Formula & Space group & Case & Method & Result \\
\hline
scandium thallium oxide Sc$_3$TlO & Pm$\bar{3}$m & - & the Boltzmann equation for a metal (on r²SCAN's electron-phonon coupling, with PBEsol's spin-orbit correction) & electron mean free path λ at room temperature (r2SCAN, with any SOC correction) 4.5 nm; intrinsic (phonon-limited) resistivity ρ at room temperature 34.84 uOhm cm; r2SCAN square-wire resistivity ρ (w = 8 nm, T = 300 K, any SOC correction included) 47.5 uOhm cm; electron Drude lifetime τ$_D$ at room temperature from r2SCAN, with spin–orbit correction if any 12.0 fs; r2SCAN electrical resistivity anisotropy ratio (max/min, including any SOC correction) 1.00; phonon-limited resistivity at room temperature along the most conductive direction (r2SCAN, with any spin-orbit correction) 34.84 uOhm cm \\
chalcopyrite silver indium telluride & - & - & r²SCAN+rVV10 & phonon thermal conductivity κ$_{ph}$ in the direction where it is highest, from the Boltzmann equation with r2SCAN at room temperature 1.69 W/m-K \\
Dy-Pd-Ga compound Dy$_2$Pd$_2$Ga & C2/c & - & DFT (r2SCAN) & crystallographic density D$_x$ 9.95 g/cm^3; decomposition energy (negative if stable) 36 meV atom⁻¹; D(E$_F$) 0.52 per eV per atom \\
C$_2$Hf$_3$O & C2/m & wavelength: 633, thickness: 10 & r²SCAN, from the optical spectrum & plasma frequency ω$_p$ of the free electrons 4.60 eV \\
C49 titanium disilicide & - & gap: HSE06 & PBEsol, with independent particles & layer thickness d (OD = 3, λ = 193 nm) 31 nm; index of refraction of the film at 193 nm 1.65; thin-film extinction coefficient (k) at λ = 193 nm 3.35 \\
scandium gallium oxide Sc$_3$GaO$_6$ & R$\bar{3}$ & - & DFT (r2SCAN) & ΔH$_f$ -3.40 eV/atom \\
caesium ruthenate (Cs$_2$RuO$_4$) & Pnma & gap: HSE06, wavelength: 589, thickness: 200 & r²SCAN with independent particles and HSE06's gap, at long wavelengths & static refractive index in the independent-particle approximation 1.85; independent-particle birefringence Δn in the long-wavelength limit 0.030 \\
magnesium mercury selenide MgHg$_4$Se$_5$ & I$\bar{4}$m2 & - & r²SCAN+rVV10 & K$_0$ 50 GPa \\
I-copper tungsten selenide & - & - & an optimally tuned hybrid (PBE-based, with a spin-orbit correction) & computed lowest direct band gap minus fundamental band gap from the optimally tuned hybrid 0.25 eV \\
Rb2PbO3 & Cmc21 & - & DD-r²SCANH with spin-orbit coupling & energy by which the lowest direct gap exceeds the band gap with the DD-r2SCANH functional 0.01 eV \\
Ag2Au9In & C2/m & - & DFT (r2SCAN) & intrinsic resistivity at 300 K 6.8 uOhm cm \\
BSbZr$_2$ & P6$_3$/mmc & (10$\bar{1}$2) slab & DFT (r2SCAN) & specific surface energy 1.65 J/m² \\